Simulation summary

CaPd<sub>6</sub>Au<sub>2</sub> (#136) was studied in r²SCAN, where its absorption of a small sphere in water (400 to 700 nm) equals 20 μm²/μm³ and its absorption of a small sphere in water (700 to 1350 nm) equals 5.5 μm²/μm³.
Sc3GeS2 (Immm) was studied in r²SCAN, where its shear modulus equals 65.6 GPa, its Young's modulus equals 160 GPa, its Poisson ratio equals 0.22, its density equals 3.99 g/cm³, its hydrostatic bulk modulus equals 94.1 GPa and its universal anisotropy index equals 0.39.
Nb<sub>5</sub>Ir<sub>4</sub>Au (#123) was studied in r²SCAN, where its volume equals 16 Å³/atom.
Within r²SCAN, HfFe4Sb (F-43m) is found to have a sizes of spin moments (with spin-orbit coupling, Hf) of 0.62 μB, a sizes of spin moments (with spin-orbit coupling, Fe) of 2.64 μB and a net spin moment (with spin-orbit coupling) of 9.05 μB per formula unit.
NiSbS (#14) was studied in r²SCAN, where its resistivity times mean free path along worst axis equals 36.9 ×10⁻¹⁶ Ω m².
Within r2SCAN+U+rVV10, MnSn<sub>2</sub>Cl<sub>6</sub> (#136) is found to have an energy above hull of 69 meV/atom, a density of 3.31 g/cm³ and a formation energy with spin-orbit coupling of -1.231 eV/atom.
Sc<sub>6</sub>Co<sub>2</sub>Al (#71) was studied in r²SCAN, where its mean Bader basin volume (Sc) equals 14.4 Å³, its mean Bader basin volume (Co) equals 27.0 Å³ and its mean Bader basin volume (Al) equals 35.7 Å³.
Within r²SCAN, RbBiP<sub>4</sub>O<sub>12</sub> (#15) is found to have a volume of 14 Å³/atom.
Within r2SCAN+U+rVV10, C<sub>6</sub>H<sub>12</sub>CaMnO<sub>12</sub> (#15) is found to have a hole mass (at 8° from [101]) of 9.4 m_e.
CrVO<sub>2</sub>Cl<sub>2</sub> (#25) was studied in r2SCAN+U+rVV10, where its mean electron effective mass equals 5.10 m_e.
Sc<sub>6</sub>GeC<sub>2</sub>S<sub>3</sub> (#12) was studied in r²SCAN, where its mean interband ε2 from 800 to 2500 nm equals 8.8.
Within r²SCAN, CaScMg<sub>2</sub>Pd<sub>4</sub> (#166) is found to have a states at the Fermi level per eV per atom of its element (Ca 3d) of 0.37, a states at the Fermi level per eV per atom of its element (Sc 3d) of 0.67 and a states at the Fermi level per eV per atom of its element (Pd 4d) of 0.16.
LaMgNi<sub>2</sub>Zn<sub>2</sub> (#164) was studied in r²SCAN, where its width of hyperbolic range equals 0.00 eV and its mean interband ε2 from 800 to 2500 nm equals 44.
Within r²SCAN, GdFe<sub>6</sub>Ga<sub>6</sub> (#71) is found to have a mean Bader basin volume (Gd) of 16.2 Å³, a mean Bader basin volume (Fe) of 12.8 Å³ and a mean Bader basin volume (Ga) of 15.5 Å³.
Within r2SCAN+U shifted to the HSE06 gap, CeGd<sub>2</sub>TaO<sub>7</sub> (#63) is found to have an onset of direct absorption at 1 per μm of 3.45 eV, a calculated onset above band gap of 0.31 eV, an onset of direct absorption at 10 per μm of 6.31 eV, a direct absorption at 589 nm of 0.00 per μm and an efficiency of an ideal solar cell 0.5 μm thick by direct absorption of 1.2 %.
Ni<sub>4</sub>Cu<sub>2</sub>Zn<sub>3</sub> (#12) was studied in r²SCAN, where its nearest neighbours (Ni–Zn) equals 2.47 Å and its nearest neighbours (Ni–Cu) equals 2.48 Å.
Within r²SCAN, Ca<sub>2</sub>Pd<sub>3</sub>Pt (#166) is found to have a unscreened plasma energy of free electrons of 4.16 eV, a least unscreened plasma energy over polarisations of 3.81 eV, a lowest plasmon of 8.72 eV, a plasmonic quality −ε1/ε2 at 633 nm of 0.60, a sunlight absorbed by an opaque piece of 39 % and a daylight through a 10 nm film of 32 %.
Mg<sub>3</sub>Au<sub>2</sub>In<sub>3</sub> (#189) was studied in r²SCAN, where its states at Fermi level with spin-orbit coupling equals 0.33 per eV per atom.
Within r2SCAN+rVV10, Sr<sub>2</sub>MgZnBi<sub>4</sub> (#119) is found to have a width of hyperbolic range of 1.19 eV and a mean interband ε2 from 800 to 2500 nm of 5.2.
Within r2SCAN+rVV10, CsCeHg<sub>2</sub>Br<sub>8</sub> (#2) is found to have a sizes of spin moments (with spin-orbit coupling, Ce) of 1.00 μB and a net spin moment (with spin-orbit coupling) of 0.99 μB per formula unit.
Within r²SCAN, Sr<sub>5</sub>Sn<sub>4</sub> (#12) is found to have an interband ε2 (0.5 eV) of 6.2, an interband ε2 (0.75 eV) of 7.3, an interband ε2 (1 eV) of 7.3, an interband ε2 (1.25 eV) of 12, an interband ε2 (1.5 eV) of 13 and an interband ε2 (2 eV) of 17.
TlPa2S5 (I4/mcm) was studied in r2SCAN+rVV10, where its mean Bader charge (Tl) equals 0.68 e, its mean Bader charge (Pa) equals 2.22 e and its mean Bader charge (S) equals -1.02 e.
Within r2SCAN shifted to the HSE06 gap, NaInP<sub>2</sub>O<sub>7</sub> (#14) is found to have a refractive index at long wavelengths of 1.60, an electronic permittivity of 2.56, a refractive index at 589 nm of 1.61, a birefringence at long wavelengths of 0.019, a birefringence at 589 nm of 0.020 and a Abbe number of 72.
Sc<sub>8</sub>PdGa<sub>2</sub> (#12) was studied in r²SCAN, where its mean Bader basin volume (Sc) equals 16.1 Å³, its mean Bader basin volume (Pd) equals 37.7 Å³ and its mean Bader basin volume (Ga) equals 35.3 Å³.